* monoclinic hafnia [P21/c, #14], point defect P_O, 3-fold O site, q = -1, relaxed with P off-center: r2SCAN interatomic distance between P and the closest of the oxygen atoms neighboring it or its unrelaxed position 2.76 Å, P–O bond-stretching force constant (closest O atom among the neighbours of P and of its original site) 4.1 eV/Å², P–O distance for the 2nd nearest O atom among the neighbors of P and of its initial site 2.94 Å, spring constant for stretching between phosphorus and the 2nd closest oxygen atom adjacent to it or to its initial position 2.6 eV/Å²
* amorphous 1:1:2 indium-gallium-zinc oxide, Ga atom (bonded to 4 O; 3.84 Å from the defect) at interstitial H (charge -1; as a hydroxyl; nearest metals Zn at 2.5 Å, Zn at 2.6 Å, Ga at 2.7 Å, In at 2.9 Å and Zn at 3.0 Å): HSE06 on r2SCAN geometries (remark: such values missed their lab check; a learned potential made the glass; metals trap two of the electrons, and in HSE06 such forms are almost never as stable as charge +1; includes a lasting rearrangement of the glass) C_Q(⁷¹Ga) 11.4 MHz
* HfF4 (100), reaction Hf* + 4 F* + 3 Hacnac(g) → Hf vacancy + HfF(acnac)3(g) + 3 HF(g) (acnac = 4-iminopent-2-en-2-olate) at a top Hf atom (originally bonded to 6 F), cell area 1.52 nm²: HSE06-D3(BJ)//r2SCAN+rVV10 (remark: r2SCAN+rVV10 missed its lab check on which materials etch) net reaction energy per atom removed 3.48 eV
* surface reaction SiF3CH3_ads → SiF2CH3_ads + F_ads on C54-type TiSi2(131) terminated by both Si and Ti atoms (axis convention a < b < c): RPBE//rev-vdW-DF2 (remark: DFT didn't follow the whole path) energy barrier for the surface reaction from the adsorbed initial state 0.54 eV, E_TS relative to the gas-phase reactant 0.35 eV
* a-InGaZnO4 at a low density of 5.24 g/cm³, Ga atom (neighbours O at 1.84, 1.86 and 1.89 Å; H at 1.53 Å; nearest metal Zn at 2.85 Å; 1.53 Å from the defect) at an O vacancy with one H 3.9 Å away (charge -1; as H on metal; the missing O was bonded to 2 In and 1 Ga; the metals nearest to the vacant site are In at 1.6 Å, In at 2.0 Å, In at 2.9 Å, In at 3.5 Å and Ga at 3.5 Å): LAK on r2SCAN geometries (remark: such values missed their lab check; a learned potential made the glass; metals trap two of the electrons, and in HSE06 such forms are almost never as stable as charge +1) C_Q(⁷¹Ga) -26.9 MHz, EFG asymmetry parameter η 0.09
* short-circuited metal/ferroelectric/metal stack of wurtzite Al0.67Sc0.33N (0001) on Mo(110), topped by Al(111), 8 cation planes thick, ordered alloy with zigzag chains of the rarer cation, bcc Mo and fcc Al strained to fit the film, abrupt single-domain model, polarized away from the top interface: LDA on r2SCAN+rVV10 geometries (remark: the same calculation in HSE06 missed its lab check; an electrode reconstructed) electron barrier height for polarization directed away from the interface 0.72 eV, φ_Bn at the interface where P points from the film into the electrode 1.14 eV, hole injection barrier at the electrode from which the polarization points away 2.15 eV, p-type Schottky barrier with polarisation pointing towards the interface 1.72 eV
* Si(110) with adsorbed H covering the rest of the surface, band of the rock of SiH2 bonded to Cl and Ge (one mode per cell) at the reacting site after the step SiH2Cl2(g) → SiH2Cl* + Cl* (at two bonded surface atoms (bare Ge and bare Ge)), simulation cell of 1.3 nm²: r2SCAN+rVV10 (remark: not checked against measurements; the product may have lower forms) out-of-plane IR intensity per cell 0.4 km/mol
* H3PO4-assisted Si(NH2)3-NHSiH3 + H2O reaction (aqueous Si–N cleavage, silicon nitride cluster model), 1 M etchant, 3 more waters treated explicitly, associative channel, distinct from the lowest-lying path found: r2SCAN-D4/SMD//B3LYP-D4 (remark: this method missed its lab check; ωB97M-V's Si-N barriers are far below those from measured etch rates) Gibbs free energy barrier at 25 °C (largest rise from the reactants or any preceding minimum) 36.0 kJ mol⁻¹
* interstitial Si near the interface of SiO2 on Si3N4, 2.4 Å into the amorphous Si3N4 from interface 1, bonded to 2 N + 1 O + 1 Si at charge +2, bonded to 2 N + 1 Si at charge -2, Fermi level at the VBM of amorphous Si3N4, against Si: HSE06 (remark: one site in one model; includes a wider rearrangement of the stack; the defect moves or rebonds away from this site; its depth differs with its charge; not checked against measurements) formation energy for a defect charge of -1 5.06 eV, formation energy for a defect charge of -2 8.33 eV
* amorphous Ga-Zn-O with Ga:Zn = 2:1, O atom (bonded to 2 Ga and 1 Zn; 2.66 Å from the defect) at interstitial H (charge -1; as a hydroxyl; nearest metals Ga at 2.4 Å, Ga at 2.6 Å, Ga at 2.8 Å, Ga at 2.9 Å and Ga at 3.1 Å): r2SCAN (remark: such values missed their lab check; a learned potential made the glass; metals trap two of the electrons) nuclear quadrupole coupling constant C_Q of ¹⁷O 5.56 MHz, EFG asymmetry parameter η 0.83
* H-covered Ge(001)-2×1, reaction SiH2Cl2(g) + H* → SiH2Cl* + HCl(g) (exchange with a surface group; the molecule's Si atom gives one of its own H atoms to the leaving group, and takes the surface's) at a surface Sn atom next to Ge, 2.56 nm² cell: transition-state theory on r2SCAN+rVV10 (remark: not checked against measurements) base-10 logarithm of the per-site rate (s⁻¹, per free site) of barrier crossing from the gas at 1 Torr and 300 °C -9.0, base-10 logarithm of the per-site rate (s⁻¹, per free site) of barrier crossing from the gas at 1 Torr and 400 °C -7.2, base-10 logarithm of the per-site rate (s⁻¹, per free site) of barrier crossing from the gas at 1 Torr and 500 °C -5.9, log₁₀ of the first-order rate constant for reaction from the adsorbed state, in s⁻¹, at 300 °C 0.0, log₁₀ of the first-order rate constant for reaction from the adsorbed state, in s⁻¹, at 400 °C 2.0, log₁₀ of the first-order rate constant for reaction from the adsorbed state, in s⁻¹, at 500 °C 3.5
* low-cristobalite SiO2(101) (single-silanol coverage: 4.9 nm⁻²), band of the antisymmetric C-H stretch of CH3 bonded to C (4 modes per cell) at the reacting site after the step O-H* + Hf(MeCp)2Me(OMe) → O-Hf(MeCp)2Me* + MeOH, simulation cell of 1.6 nm²: r2SCAN+rVV10 (remark: not checked against measurements; the product may have lower forms) out-of-plane IR intensity per cell 9.0 km/mol
* AlN(10-10) with 1 ML NH2 atop surface Al and 1 ML H atop surface N (one per site), loss peak (mostly the scissor of NH2 bonded to Hf) in the infrared difference spectrum (after less before, reacting groups only, field normal to the surface, 20 cm-1 line width) of the step N-H* + N-Hf(NH2)3* → (N)2Hf(NH2)2* + NH3 (earlier: HfCl4 binds at N-H and loses Cl as HCl, then NH3 replaces the grafted group's Cl with NH2, releasing HCl (three times)), simulation cell of 0.9 nm²: r2SCAN+rVV10 (remark: the product may have lower forms) harmonic normal-mode frequency 1545 cm-1
* a shorted capacitor of wurtzite Al0.75Y0.25N (0001) between Hf-ended HfN(111) electrodes, 8 cation planes thick, ordered alloy with zigzag chains of the rarer cation, rock-salt HfN strained to fit the film, abrupt single-domain model: r2SCAN+rVV10 (remark: not checked against measurements) zero-field out-of-plane polarisation of the structure at the film centre, referenced to the layered hexagonal structure 116.1 μC/cm², electric flux density D at mid-thickness of the film 117.5 μC/cm², out-of-plane strain at the film center relative to bulk with the same in-plane lattice parameters 0.0 %, average out-of-plane polar cation–anion displacement in the bulk 0.57 Å
* bare Cu(111), O atom (in C3NiO3; bonded to C; one of 3 alike) of the adsorbed product of the step Ni(CO)4 → Ni(CO)3* + CO*, coverage 1.14 per nm²: r2SCAN ΔSCF on r2SCAN+rVV10 geometries (remark: its lab check passed, but had no case like this; the product may have lower forms) BE(O 1s) relative to the Fermi edge with single-line experimental calibration 532.43 eV
* the reaction SiH2Cl2* → SiH2Cl* + Cl* on Ru/Si-terminated CsCl-type RuSi(110) precovered with 14.4 Si per nm², 0.97 nm² cell: r2SCAN+rVV10//rev-vdW-DF2 (remark: not checked against measurements; the surface itself rearranges) reaction energy relative to isolated adsorbed species, without coadsorbate interactions -0.36 eV